DFT results

When Ge5Si [P3m1, #156] (biaxial ε∥ = +0.75%, (11-20) plane) is calculated with PBE0, the calculated smallest direct gap is 1.653 eV.

We ran DFT-PBEsol on B2NP [P3m1] and found that its electron effective mass is 0.41 electron masses.

We ran HSE06@PBE on ZnCa2P2 [I4/mmm, #139] and found that its calculated band gap is 1.11 eV.

We ran DFT-PBEsol on Al2CuAu [P3m1, #156] (remark: doubtful) and found that its density of states within about 0.2 eV of the Fermi level is 0.272 states/eV per atom.

We ran DFT (LDA) on calcite-type scandium borate [R-3c, #167] (under 3 GPa pressure) (remark: doubtful) and found that its hole mass (harmonic mean over directions) is 1.629 m_e.

We ran DFT-PBE on B2 ruthenium aluminide [Pm-3m, #221] (under 10 GPa pressure) (remark: without LO-TO splitting) and found that its highest zone-center phonon is 337 cm⁻¹.

We ran DFT-PBE on cubic lanthanum dihydride and found that its lowest optical phonon at the zone centre (negative if imaginary) is 800.2 cm⁻¹.

We ran DFT-r2SCAN on MoTa2N3 [P-6m2, #187] and found that its formation energy is -0.99 eV per atom.